Simulation summary

hybrid DFT (HSE06) gives a (110)-oriented surface of tetragonal TiSc2As3 (space group I4/mmm, No. 139) (slab thickness = 5.3 Å) (remark: doubtful: it includes the strain energy of another functional's geometry) a surface energy per unit area of 0.64 J/m^2.
DFT (r2SCAN) gives lanthanum replacing lutetium (7-fold site) in orthorhombic TaLu3O7 (space group C2221, No. 20) (1 out of 12) a substitution energy E_sub of 0.50 eV.
HSEsol gives a (001)-oriented surface of orthorhombic Au3LaSr (space group Cmcm, No. 63) (slab thickness = 9.1 Å) a N(E) within ~0.2 eV of EF of 0.500 states/eV per atom.
DFT (r2SCAN) predicts that a neutral barium-site vacancy (site 1 of 3) in orthorhombic SnAg2Ba5 (space group Fmmm, No. 69) (32 atoms/cell) has a N(E) within ~0.4 eV of EF of 0.865 states/eV per atom.
r²SCAN+rVV10 predicts that arsenic replacing nickel in CrB-type nickel monoboride (1 out of 12) has a substitution energy E_sub of 5.17 eV.
DFT (PBEsol) gives a neutral gadolinium-site vacancy in rhombohedral GdCsS2 (space group R-3m, No. 166) (28 atoms/cell) an avg. 1NN radial relaxation around the defect (+ outward, − inward) of 0.258 angstrom and a maximum host-atom displacement of 0.275 angstrom.
DFT (PBEsol) predicts that a (100)-oriented surface of tetragonal TaTi2Si2 (space group P4/mbm, No. 127) (slab thickness = 10.0 Å) has a N(E) within ~0.2 eV of EF of 0.864 states/eV per atom.
N12 gives neutral lanthanum on the gallium site (4-fold site) in tetragonal Ga3CuIr4La2 (space group P-4m2, No. 115) (30 atoms/cell) a N(E) within ~0.4 eV of EF of 0.436 states/eV per atom.